Calculated properties

r2SCAN run on CaTiN2 in I-42d finished: crystallographic density Dx = 3.366 g/cm^3, mean NN distance = 2.044 Å, a-axis length = 5.378 Å, unit-cell edge length c = 7.910 Å, mean distance d_avg of the 4 nearest atoms from the Ti site = 1.923 Å
r2SCAN+rVV10 run on NiAgCu3Al2 in Cm finished: E_f = -0.18 eV per atom
r2SCAN run on Na2Be2AsP in Imma finished: orientationally averaged electronic relative permittivity εr,∞ = 6.986, n_avg (long-wavelength limit, mean over directions) = 2.643
HSE06 run on BaPtAlIn in Cm finished: mean atomic volume = 26.9 Å3/atom
SevenNet-0 (machine-learned potential) run on LiSr2AgO4 in P4/mmm finished: E_f = -1.82 eV per atom
LDA run on LuTaSe4 in C2/c finished: density of states within about 0.4 eV of the Fermi energy = 0.090 states/eV per atom
PBEsol run on MgCu2SnTeSe3 in Cm (remark: without LO-TO splitting) finished: ω_max(Γ) = 286 1/cm
PBEsol run on ScTi3 in Cmcm (remark: without LO-TO splitting) finished: ω_max(Γ) = 257 1/cm